Calculations on a Ga vacancy near the Al2O3/As-terminated In0.5Ga0.5As(001) interface (d = 5.4 Å from interface 2 into In0.5Ga0.5As, bottom As-terminated (001) face of In0.5Ga0.5As facing Al2O3, 4-fold As coordination) with r2SCAN (remark: one site in one model; one charge is only metastable; the defect moves or rebonds away from this site; includes a wider rearrangement of the stack; not converged with the cell's size; the same calculation in HSE06 missed its lab check) yield a Fermi level position above the In0.5Ga0.5As VBM where the stable charge state changes between +1 and 0 of 0.41 eV and a Fermi level position above the In0.5Ga0.5As VBM where the stable charge state changes between +1 and -1 of 0.26 eV.